Simulation summary

When a Sb atom occupying a La lattice site in hexagonal lanthanum(III) oxide (space group #164) (net spin 1 μB at charge +1 and 0 μB at charge 0) is calculated with hybrid DFT (HSE06) (remark: one charge is never the lowest (negative U); the host also self-traps holes; such barriers missed their lab check, and real ones can be far lower), the classical capture barrier from the configuration-coordinate curves (hole capture at charge 0) is 0.14 eV and the Marcus capture barrier (hole capture at charge 0) is 0.08 eV.
We ran hybrid DFT (HSE06) on an Y atom occupying a Zr lattice site next to an interstitial H atom in HfZrO4 (hafnium zirconate) (space group #7) (polar orthorhombic phase, Hf and Zr in alternate (001) planes, charge -1, spin 1/2, about C1 symmetry, nucleus: Zr with 7 O at 2.04 to 2.31 Å, 3.55 Å from the atom with the most spin) (remark: this charge is never the stable one) and found that its net spin on the atom (in its Voronoi cell) is 0.009 electrons, its net s spin on the atom (in its PAW sphere) is 0.002 electrons and its net d spin on the atom (in its PAW sphere) is 0.007 electrons.
When the gas-phase dissociative electron attachment e⁻ + Ti(CH2Ph)Cl3 → TiCl3⁻ + CH2Ph is calculated with ωB97M-V//ωB97X-D3(BJ) (remark: not checked against measurements), the thermochemical threshold energy at 0 K is -0.48 eV.
We ran hybrid DFT (HSE06) on an O vacancy with added N near the interface of orthorhombic Hf0.5Zr0.5O2(100) on amorphous Al2O3 (0.7 Å into the amorphous Al2O3 from interface 1) (remark: one site in one model; the defect moves or rebonds away from this site; this method missed its lab check) and found that its isotropic N-14 hyperfine coupling of the atom with the most spin (charge state +2) is 19.1 MHz.
We ran ωB97M-V/C-PCM//B3LYP-D4 on the aqueous cleavage of the Ge-O bond of Ge(GeH3)3-OGeH3 (a cluster model of germanium's native oxide) by H2O2 (keeping its O-O bond) (3 further explicit waters, etchant at 1 mol/L, direct path with no adduct) (remark: this method missed its lab check; rough, as its top isn't a saddle) and found that its Gibbs energy barrier at 25 °C (largest rise from the reactants or any minimum reached first) is 137.2 kJ/mol and its log10 of the Eyring rate per bond in s⁻¹ (25 °C, 1 mol/L of etchant) is -11.2.
We ran DFT (r2SCAN) on the Si dangling bond backed by N_2O, with added F, in the interface region of Si2N2O on a Si(001) substrate (3.5 Å into the amorphous Si2N2O from interface 1) (remark: one site in one model; the site was built around H, so may be tight; a lower structure may be missing; not checked against measurements) and found that its binding energy (positive if bound) relative to interstitial F 3.3 Å into the amorphous Si2N2O (Fermi level at the VBM of Si) is 3.78 eV, its binding energy (positive if bound) relative to interstitial F 3.3 Å into the amorphous Si2N2O (Fermi level at mid-gap of Si) is 3.40 eV and its binding energy (positive if bound) relative to interstitial F 3.3 Å into the amorphous Si2N2O (Fermi level at the CBM of Si) is 3.02 eV.
When the reaction O-TiCl3* + H2O → O-TiCl2(OH)* + HCl (co-reactant's ligand exchange; following O-H* + TiCl4 → O-TiCl3* + HCl; the grafted Ti is bonded to one O and two OH of the surface) on (0001) surface of α-Al2O3, hydroxylated with 15.3 bridging OH per nm² (1.37 nm² cell) is calculated with transition-state theory on r2SCAN+rVV10 (remark: this method missed its lab check on barriers; the products lie above the transition state), the log10 of the rate of crossing the barrier in s⁻¹ (from the gas at 1 Torr, per free site, 100 °C) is 0.4, the log10 of the rate of crossing the barrier in s⁻¹ (from the gas at 1 Torr, per free site, 200 °C) is 0.7, the log10 of the rate of crossing the barrier in s⁻¹ (from the gas at 1 Torr, per free site, 300 °C) is 0.9, the log10 of the rate of crossing the barrier in s⁻¹ (from the gas at 1 Torr, per free site, 400 °C) is 1.0, the log10 of the rate constant of crossing the barrier in s⁻¹ (from the adsorbed state, 100 °C) is 0.7 and the log10 of the rate constant of crossing the barrier in s⁻¹ (from the adsorbed state, 200 °C) is 3.1.
When interstitial H near the interface of Al2O3 on Si(001) (0.8 Å into the Si from interface 1, the upper (001) face of Si against Al2O3, bonded to 1 O at charge +1, bonded to 1 Si at charge -1, Fermi level at the VBM of Si, against H2 molecules) is calculated with DFT (r2SCAN) (remark: one site in one model; its rebonding leaves an atom further out short of a bond; not checked against measurements), the formation energy (charge -1) is 1.93 eV.